Computed values

AgBa2NaBr6 [R3] by r2SCAN → lattice constant a 7.785 Å, lattice constant c 19.91 Å, density 4.218 g/cm³, mean distance to the nearest neighbour 2.943 Å, shortest distance from Ag to its first shell of neighbours 2.856 Å, longest distance from Ag to its first shell of neighbours 2.951 Å
AlGa6AsSb6 [Imm2], -0.5% uniaxial strain along [100] by PBEsol → lowest optical phonon at the zone centre (negative if imaginary) 37.87 cm⁻¹